crystal; space group; theory; mean electron effective mass [m_e]
HfGe7N8O4; Imm2; r2SCAN meta-GGA; 0.44
NaBiW2O8; C2/m; r2SCAN meta-GGA; 1.35